We ran B3LYP-D4/C-PCM with no outer waters on [TiF<sub>2</sub>(OH)<sub>3</sub>(H<sub>2</sub>O)]⁻(aq) (distorted octahedral, S = 0) and found that its shortest bonded Ti–F distance is 1.890 angstrom, its d<sub>max</sub>(Ti–F) is 1.901 angstrom, its shortest distance from Ti to a coordinated hydroxide oxygen is 1.858 angstrom, its longest Ti–O(hydroxide) bond length is 1.906 angstrom and its Ti–O distance to the aqua ligand is 2.483 angstrom.
We ran r2SCAN + transition-state theory with r2SCAN vibrations on an Au monovacancy in AuAl (No. 11) (cell_angle_beta 92) (remark: this method missed its lab check on diffusion in compounds; a lower path may exist; the path runs obliquely to this direction) and found that its log D<sub>defect</sub> (D in cm²/s, base 10) at 300 °C across (100) is -12.7.
We ran PBEsol on r2SCAN geometries on Hf_i in amorphous Ta<sub>4</sub>N<sub>5</sub> (initially placed in the largest voids and relaxed, averaged over sites) (remark: the same calculation in r2SCAN missed its lab check; a learned potential made the glass; the glass settled further at some sites; some hops don't start from their lowest state; some hops end in hardly any well; single hops understate the barrier to diffusion) and found that its lowest single-hop migration barrier is 1.86 eV and its saddle-point solution energy of the lowest-barrier hop vs. bulk Hf is 0.18 eV.
When the reaction O-H* + Hf(NMe2)4 → O-Hf(NMe2)3* + HNMe2 (Hf(NMe2)4 = tetrakis(dimethylamido)hafnium) at a full inhibitor layer of (dimethylamino)trimethylsilane (bound by SiMe3(NMe2) + H* → SiC3H9* + C2H7N; 3.4 per nm²) on amorphous InGaZnO4 with 6.9 OH per nm² (1.16 nm² cell, gas at 10 Pa) is calculated with transition-state theory on r2SCAN+rVV10 (remark: not checked against measurements; a surface atom is drawn up, over an unknown barrier; an unconfirmed saddle; one patch of a glass that a learned potential made; the slab has a lower form; with estimated vibrations), the Arrhenius activation energy E<sub>a</sub> with the adsorbed state as initial state, T = 250 °C is 2.38 eV, the log10 of the first-order pre-exponential factor for reaction of the adsorbed species in s⁻¹ at 250 °C is 9.6, the log10[k(250 °C)/s⁻¹] for the adsorbed precursor state reacting is -13.4, the log10 of the rate constant of the reverse reaction in s⁻¹ at 250 °C is 3.9 and the log10 of the reaction probability at 250 °C is -27.7.